formula & space group & case & theory & heat of solution of antimony on the tin sublattice [eV] & enthalpy of solution of Sb substituting for Sn at the solubility limit [eV] & relaxation volume of Sb on the Sn site [Å³] \\
\hline
Ti5Sn3 & P63/mcm & dilute Sb solute & r2SCAN meta-GGA & -0.97 & 0.26 & 0.2 \\